Calculated properties

- amorphous indium gallium zinc oxide with an atomic ratio of In:Ga:Zn = 5:1:6, Zn atom (with a share of the trapped electrons; neighbours O at 1.96, 2.07 and 2.07 Å; nearest metal Zn at 2.75 Å; 1.81 Å from the defect) at an O vacancy with one H 3.3 Å away (charge -1; as H on metal; the missing O was bonded to 2 In and 2 Zn; the metals nearest to the vacant site are In at 1.6 Å, Zn at 1.8 Å, Zn at 2.0 Å, Zn at 2.3 Å and Zn at 3.6 Å): LAK ΔSCF on r2SCAN geometries (remark: not checked against measurements; a learned potential made the glass; it may ionize in a larger cell; metals trap two of the electrons, and in HSE06 such forms are almost never as stable as charge +1; without the cell's charged background, about 0.2 eV higher per unit of positive charge) Zn 2p binding energy relative to the average for zinc in the defect-free film -0.23 eV
- amorphous indium gallium zinc oxide with an atomic ratio of In:Ga:Zn = 1:1:2, Zn atom (neighbours O at 1.86, 1.89 and 1.96 Å; nearest metal Ga at 2.94 Å; 2.38 Å from the defect) at an O vacancy (charge +2; the missing O was bonded to 1 In and 2 Zn; nearest metals Zn at 2.0 Å, Zn at 2.4 Å, In at 2.7 Å, Ga at 3.1 Å and Ga at 3.5 Å): HSE06 ΔSCF on r2SCAN geometries (remark: not checked against measurements; a learned potential made the glass; without the cell's charged background, about 0.2 eV higher per unit of positive charge) Zn 2p binding energy relative to the average for zinc in the defect-free film 1.05 eV
- amorphous indium gallium zinc oxide with an atomic ratio of In:Ga:Zn = 5:1:3, random atom, no defects introduced: LAK ΔSCF on r2SCAN geometries (remark: not checked against measurements; a learned potential made the glass) Zn 2p BE shift vs. the defect-free film's Zn mean (highest of 12 sites) 0.58 eV, 1σ spread of the Zn 2p core-level binding-energy shift over 12 sites 0.25 eV, mean Zn 2p core-level binding-energy shift over the 9 sites bonded to 4 O (relative to the Zn mean in the defect-free film) -0.05 eV, mean Zn 2p core-level binding-energy shift over the 3 sites bonded to 5 O (relative to the Zn mean in the defect-free film) -0.10 eV
- non-crystalline In-Zn oxide of metal composition In:Zn = 5:1, Zn atom (neighbours O at 1.91, 1.97, 1.97 and 2.01 Å; nearest metal In at 3.01 Å), defect-free, melt-quenched sample 5: r2SCAN ΔSCF (remark: not checked against measurements; a learned potential made the glass) Zn 2p binding energy relative to the average for zinc in the defect-free film -0.15 eV
- amorphous indium gallium zinc oxide with an atomic ratio of In:Ga:Zn = 1:3:6, Zn atom (neighbours O at 1.93, 2.00 and 2.05 Å; H at 1.66 Å; nearest metal Zn at 2.92 Å; 1.66 Å from the defect) at an O vacancy holding two H (charge 0; as two H on metals; the missing O was bonded to 4 Zn; nearest metals Zn at 1.8 Å, Zn at 2.1 Å, Zn at 2.4 Å, Zn at 2.8 Å and Ga at 3.4 Å): r2SCAN ΔSCF (remark: not checked against measurements; a learned potential made the glass) Zn 2p binding energy relative to the average for zinc in the defect-free film 0.25 eV
- non-crystalline In-Zn oxide of metal composition In:Zn = 2:1, metal with a share of the trapped electrons at an O vacancy holding one H (charge -1; with two electrons trapped on metals): LAK ΔSCF on r2SCAN geometries (remark: not checked against measurements; a learned potential made the glass; without the cell's charged background, about 0.2 eV higher per unit of positive charge; most sites may ionize in a larger cell; some sites aren't minima in HSE06; some sites include a lasting rearrangement of the glass; most sites are probably less stable than at charge +1) mean shift in Zn 2p core-electron binding energy (ΔCEBE) across 5 sites where the atom is zinc, measured from that element's average in the defect-free film -0.15 eV, lowest Zn 2p chemical shift from the mean zinc binding energy in the defect-free film (5 sites where the atom is zinc) -0.51 eV, maximum ΔE$_B$(Zn 2p) over 5 Zn-occupied sites, referenced to the mean for Zn in the defect-free film 0.26 eV
- amorphous indium gallium zinc oxide with an atomic ratio of In:Ga:Zn = 2:1:3, random atom, no defects introduced: HSE06 ΔSCF on r2SCAN geometries (remark: not checked against measurements; a learned potential made the glass) Zn 2p ⟨ΔE$_b$⟩ over 14 sites (zero at the mean Zn binding energy of the film without defects) 0.11 eV, ΔBE(Zn 2p) relative to the Zn mean in the defect-free film (min of 14 sites) -0.32 eV, Zn 2p BE shift vs. the defect-free film's Zn mean (highest of 14 sites) 0.90 eV, 1σ spread of the Zn 2p core-level binding-energy shift over 14 sites 0.30 eV, mean Zn 2p core-level binding-energy shift over the 11 sites bonded to 4 O (relative to the Zn mean in the defect-free film) 0.17 eV, mean Zn 2p core-level binding-energy shift over the 3 sites bonded to 5 O (relative to the Zn mean in the defect-free film) -0.11 eV
- non-crystalline Ga-Zn oxide of metal composition Ga:Zn = 1:2, Zn atom (with a share of the trapped electrons; neighbours O at 1.94 and 1.97 Å; nearest metal Zn at 2.37 Å; 2.89 Å from the defect) at interstitial H (charge -1; as a hydroxyl; nearest metals Ga at 2.4 Å, Zn at 2.4 Å, Zn at 2.5 Å, Zn at 2.6 Å and Zn at 2.7 Å): LAK ΔSCF on r2SCAN geometries (remark: not checked against measurements; a learned potential made the glass; metals trap two of the electrons, and in HSE06 such forms are almost never as stable as charge +1; without the cell's charged background, about 0.2 eV higher per unit of positive charge) Zn 2p binding energy relative to the average for zinc in the defect-free film -0.12 eV
- amorphous In-Zn oxide (In:Zn = 1:5), Zn atom (neighbours O at 1.92, 1.94 and 2.14 Å; H at 1.62 Å; nearest metal Zn at 2.66 Å; 1.62 Å from the defect) at interstitial H (charge -1; as H on metal; nearest metals Zn at 1.6 Å, Zn at 1.9 Å, Zn at 2.1 Å, Zn at 3.0 Å and Zn at 3.1 Å): LAK ΔSCF on r2SCAN geometries (remark: not checked against measurements; a learned potential made the glass; usually not the lowest form at this charge; without the cell's charged background, about 0.2 eV higher per unit of positive charge) Zn 2p binding energy relative to the average for zinc in the defect-free film 0.18 eV
- non-crystalline Ga-Zn oxide of metal composition Ga:Zn = 1:1, Zn atom (with a share of the trapped electrons; neighbours O at 1.94 and 1.99 Å; nearest metal Zn at 2.38 Å; 1.77 Å from the defect) at an O vacancy (charge 0; the missing O was bonded to 4 Zn; nearest metals Zn at 1.8 Å, Zn at 1.8 Å, Zn at 1.9 Å, Zn at 3.0 Å and Ga at 3.3 Å): HSE06 ΔSCF on r2SCAN geometries (remark: not checked against measurements; a learned potential made the glass) Zn 2p binding energy relative to the average for zinc in the defect-free film 0.25 eV
- amorphous indium gallium zinc oxide with an atomic ratio of In:Ga:Zn = 2:3:1, Zn atom (neighbours O at 2.01, 2.10, 2.11, 2.14 and 2.19 Å; nearest metal Zn at 3.01 Å), defect-free, melt-quenched sample 3: LAK ΔSCF on r2SCAN geometries (remark: not checked against measurements; a learned potential made the glass) Zn 2p binding energy relative to the average for zinc in the defect-free film 0.18 eV
- amorphous In-Ga-Zn oxide (In:Ga:Zn = 3:1:2), nearest metal to an H on metal at an O vacancy holding one H (charge +1): LAK ΔSCF on r2SCAN geometries (remark: not checked against measurements; a learned potential made the glass; without the cell's charged background, about 0.2 eV higher per unit of positive charge; some sites include a lasting rearrangement of the glass) mean shift in Zn 2p core-electron binding energy (ΔCEBE) across 9 sites where the atom is zinc, measured from that element's average in the defect-free film 0.31 eV, lowest Zn 2p chemical shift from the mean zinc binding energy in the defect-free film (9 sites where the atom is zinc) 0.01 eV, maximum ΔE$_B$(Zn 2p) over 9 Zn-occupied sites, referenced to the mean for Zn in the defect-free film 0.58 eV
- amorphous indium gallium zinc oxide with an atomic ratio of In:Ga:Zn = 1:2:1, Zn atom (with a share of the trapped electrons; neighbours O at 2.06 and 2.06 Å; nearest metal Ga at 2.95 Å; 4.62 Å from the defect) at an O vacancy holding one H (charge -1; as H on metal; the missing O was bonded to 2 In, 1 Ga and 1 Zn; nearest metals Zn at 1.9 Å, In at 2.3 Å, In at 2.3 Å, Ga at 2.5 Å and In at 3.4 Å): HSE06 ΔSCF on r2SCAN geometries (remark: not checked against measurements; a learned potential made the glass; it may ionize in a larger cell; metals trap two of the electrons, and in HSE06 such forms are almost never as stable as charge +1; without the cell's charged background, about 0.2 eV higher per unit of positive charge) Zn 2p binding energy relative to the average for zinc in the defect-free film -0.25 eV
- amorphous indium gallium zinc oxide with an atomic ratio of In:Ga:Zn = 2:1:2, Zn atom (neighbours O at 1.98, 2.02 and 2.07 Å; H at 1.67 Å; nearest metal Zn at 2.66 Å; 1.67 Å from the defect) at interstitial H (charge -1; as H on metal; nearest metals Zn at 1.7 Å, Zn at 1.7 Å, In at 3.2 Å, In at 3.2 Å and Zn at 3.5 Å): LAK ΔSCF on r2SCAN geometries (remark: not checked against measurements; a learned potential made the glass; usually not the lowest form at this charge; without the cell's charged background, about 0.2 eV higher per unit of positive charge) Zn 2p binding energy relative to the average for zinc in the defect-free film 0.01 eV
- a-HfO$_2$/a-In$_3$GaZn$_2$O$_8$ stack, Zn atom (bonded to 3 O at 1.81 to 1.94 Å; 2.4 Å from the defect's centre; 1.7 Å into the amorphous In3GaZn2O8 from the interface) at an O vacancy (charge +2; 0.1 Å into the amorphous HfO2 from the interface) in a stack: PBEsol ΔSCF on HSE06 geometries (remark: atoms' shifts narrowly missed their lab check; one small model of the interface; includes a wider rearrangement of the stack; atoms move off their sites) defect-induced shift in the Zn 2p binding energy of the same atom 1.17 eV, Zn 2p initial-state shift referenced to the same atom without the defect 1.27 eV, contribution of final-state screening to the zinc 2p XPS shift compared with the same atom without the defect -0.10 eV
- sphalerite ZnSe, Li-vacancy pair (Li$_\text{Zn}$–V$_\text{Se}$), charge -1, atom: Zn with 3 Se at 2.52 to 2.60 Å and 2 Zn at 2.97 to 2.98 Å, 1.9 Å from the defect: HSE06 ΔSCF on r2SCAN geometries (remark: such values missed their lab check, which had only other elements) Zn 2p core-electron binding energy shift (ΔCEBE) relative to the pristine lattice -0.20 eV
- a-Al$_2$O$_3$/a-InGaZn$_4$O$_7$ stack, Zn atom (bonded to 3 O at 1.97 to 2.07 Å and 1 N at 2.00 Å; bonded to the added N; 3.1 Å into the amorphous InGaZn4O7 from the interface) at an O vacancy with added N (charge +4; spin moment 1 μB; 1.7 Å into the amorphous InGaZn4O7 from the interface) in a stack: HSE06 ΔSCF (remark: atoms' shifts narrowly missed their lab check; one small model of the interface; the mean of any spin-split line; includes a wider rearrangement of the stack; atoms move off their sites) defect-induced shift in the Zn 2p binding energy of the same atom 0.87 eV
- InGaZnO$_4$ in a low-density amorphous state at 4.75 g/cm³, metal atom (of those within 4 Å) whose 1s level changes most at interstitial H (charge +1): LAK ΔSCF on r2SCAN geometries (remark: not checked against measurements; a learned potential made the glass; without the cell's charged background, about 0.2 eV higher per unit of positive charge; some sites aren't minima in HSE06; some sites include a lasting rearrangement of the glass) mean shift in Zn 2p core-electron binding energy (ΔCEBE) across 12 sites where the atom is zinc, measured from that element's average in the defect-free film 0.38 eV, lowest Zn 2p chemical shift from the mean zinc binding energy in the defect-free film (12 sites where the atom is zinc) -0.20 eV, maximum ΔE$_B$(Zn 2p) over 12 Zn-occupied sites, referenced to the mean for Zn in the defect-free film 0.90 eV, mean Zn 2p core-level binding-energy shift over the 5 sites bonded to 3 O (relative to the Zn mean in the defect-free film) 0.61 eV